Simulation summary

Calculations on manganese ditelluride (Pnnm, No. 58) with DFT (r2SCAN) yield an elastic tensor component C11 of 91.5 GPa, an elastic tensor component C12 of 29.0 GPa, an elastic tensor component C13 of 18.6 GPa, an elastic tensor component C22 of 79.1 GPa, an elastic tensor component C23 of 21.4 GPa and an elastic tensor component C33 of 53.9 GPa.
With DFT (r2SCAN), we obtain for LaAl2Ge2 (P-3m1, No. 164) an elastic tensor component C11 of 116 GPa, an elastic tensor component C12 of 39.9 GPa, an elastic tensor component C13 of 55.5 GPa, an elastic tensor component C33 of 129 GPa, an elastic tensor component C44 of 50.7 GPa and an elastic tensor component C14 of 17.2 GPa.